First-principles data

## HgCd$_{2}$S$_{2}$Se (space group P3m1), $\mathrm{P_{S}}$ defect (next to 3 Cd and 1 Hg), substitution level 1/12
PBE results
remark: doubtful
net magnetic moment of the simulation cell (spin only): 0.138 μB
highest spin magnetic moment among all atomic sites: 0.018 μB

## Sb$_{2}$S$_{3}$ (space group Pnma), isolated sheet, 1L nanosheet
PBE results
remark: doubtful: it includes the strain energy of another functional's geometry
E$_{f}$: -0.2 eV/atom

## MgLa$_{4}$OS$_{6}$ (space group P6$_{3}$mc)
PBE results
calculated largest gap near E$_{F}$: 2.737 eV
calculated ε(lowest unoccupied) − ε(highest occupied): 2.737 eV

## GeC (space group P3m1), $\mathrm{N_{C}}$ defect (site 4 of 5), substitution level 1/20
LDA results
calculated largest gap near E$_{F}$: 1.203 eV
calculated ε(lowest unoccupied) − ε(highest occupied): 0.000 eV

## AlIr (space group P3m1), biaxially strained by -3% in the (0001) plane
LDA results
electronic DOS in a window of about ±0.4 eV centered on the Fermi energy: 0.548 states/eV per atom

## body-centered cubic Nb(111), 5.6-Å-thick slab
LDA results
surface energy: 2.7 J m⁻²
measured: Nb (Im-3m): mean surface energy = 2.1 J/m² (high temperature, printed temperature unit doubtful)

## HgCdTe$_{2}$(11$\bar{2}$0) (space group P3m1), 4.6-Å-thick slab
LDA results
IP: 5.6 eV

## HgCd$_{5}$S$_{3}$Te$_{2}$Se (space group Pm)
revPBE+D3(BJ) results
m$_{e}$*: 0.07 m₀

## Mo$_{3}$WSe$_{4}$Te$_{4}$ (space group P3m1), $\mathrm{Br_{Te}}$ defect (site 1 of 4), substitution level 1/16
rev-vdW-DF2 results
calculated ε(lowest unoccupied) − ε(highest occupied): 0.000 eV

## WSiC2 (space group R3m), B substituting for Si, 1 in 7
PBE results
remark: doubtful: it includes the strain energy of another functional's geometry
substitution energy: 1.2 eV

## ZnMgGe$_{2}$O$_{6}$ (space group Pmc2$_{1}$), neutral $\mathrm{Mg_{Zn}}$ defect, supercell of 40 atoms
BLYP results
calculated largest gap near E$_{F}$: 2.398 eV
calculated ε(lowest unoccupied) − ε(highest occupied): 2.398 eV

## TiHf$_{2}$CN$_{2}$ (space group P$\bar{3}$m1)
PBE results
unit cell dimension a: 3.185 Å
lattice parameter c: 7.725 Å